Simulation summary

## elementary step Mo(C6H6)2* → Mo(C6H6)* + C6H6* on Mo(110) at an O precoverage of 4.6 nm⁻², simulation cell of 1.75 nm² in the surface plane
r2SCAN+rVV10//rev-vdW-DF2 results
remark: the same calculation in rev-vdW-DF2 missed its lab check on clean surfaces' barriers; the path may rise further; only an estimate, as no saddle converged
activation barrier from the adsorbed reactant: 0.62 eV

## amorphous indium gallium zinc oxide with an atomic ratio of In:Ga:Zn = 1:2:1, Ga atom (bonded to 4 O at 1.82 to 1.88 Å) (the lower in coupling of 2 such), defect-free, melt-quenched sample 8
HSE06 on r2SCAN geometries results
remark: such values missed their lab check; a learned potential made the glass
quadrupole coupling C_Q of ⁷¹Ga: 13.8 MHz

## alpha-cristobalite SiO2 (101) surface, single silanol coverage 4.9 /nm², reaction O-H* + SbBr3 → O-SbBr2* + HBr (first ligand exchange), 1.63 nm² slab cell
rev-vdW-DF2//r2SCAN+rVV10 results
remark: r2SCAN+rVV10 missed its lab check on barriers; a higher saddle may lie on the way
activation barrier (from the adsorbed state): 0.80 eV
transition-state energy (relative to the separated reactants): 0.17 eV
reverse barrier (from the adsorbed products): 0.30 eV
overall barrier (largest rise from any state to a later one, desorption included): 1.03 eV

## Cu2O(111) (clean surface), surface Cu atom (bonded to O, and to Cl of the adsorbate; 0.7 Å below the adsorbate-free surface's top heavy atom) beside reacted SiH2Cl2 (split into ClH2Si (on Cu and O) and Cl (on Cu)), surface coverage 0.81 nm⁻²
PBEsol ΔSCF on r2SCAN+rVV10 geometries results
remark: its lab check passed, but had no case like this; another termination may be more stable; the surface is metastable, as it has a lower form; includes a rearrangement of the slab; other products may be lower; less sure for a transition metal in a compound
core-level Cu 2p3/2 binding-energy shift (relative to the substrate's own line): 0.32 eV

## a-InGaO (In:Ga = 2:1), O atom (bonded to 4 In; 2.22 Å from the defect) at an O vacancy (charge +2; the missing O was bonded to 2 In and 1 Ga; nearest metals Ga at 2.6 Å, In at 2.6 Å, In at 2.8 Å, In at 3.2 Å and In at 3.4 Å)
HSE06 on r2SCAN geometries results
remark: such values missed their lab check; a learned potential made the glass; includes a lasting rearrangement of the glass
quadrupole coupling C_Q of ¹⁷O: 2.91 MHz

## SiHF3 + AlH3 → SiH2F2 + AlH2F ligand-exchange transition state in the gas phase, via the spin-singlet route
ωB97X-D3(BJ) results
Si-F distance (breaking bond): 1.81 Å
Si-F Mayer bond order (breaking bond): 0.61
Al-H distance (breaking bond): 1.70 Å
Al-H Mayer bond order (breaking bond): 0.48
Si-H distance (forming bond): 1.68 Å
Si-H Mayer bond order (forming bond): 0.49

## added Ta atom in a-Zr41Si11N48, largest interstitial voids as initial sites, relaxed, arithmetic mean over sites
DFT-r2SCAN results
remark: a learned potential made the glass
Bader charge of Ta (at rest): 1.55 e
Bader volume of Ta (at rest): 15.6 Å³
magnetic moment of Ta (at rest): 0 μB
distance from Ta to its nearest atom (at rest): 2.02 Å

## excess chlorine atom in a-W4N, in one cell, at the highest saddle of the easiest endless path, with nearby atoms W 2.33, W 2.39, W 2.47, W 2.52, N 2.60, W 2.71, W 2.97 Å away, without zero-point energy
DFT-r2SCAN results
remark: not checked against measurements; a most stable site has a host atom moved to another place, and a lower one may have been missed; an unconverged hop may be higher; for H in metallic glasses such barriers are mostly above the measured ones; a learned potential made the glass
activation energy of diffusion: 3.21 eV